Computed values

We ran r²SCAN on LaOSe₂V (010) (#12) (thickness t = 3.9 Å) and found that its average nearest-neighbor distance is 2.231 angstrom, its geometric slab thickness excluding atomic radii is 3.585 angstrom and its smallest interatomic separation is 1.795 angstrom.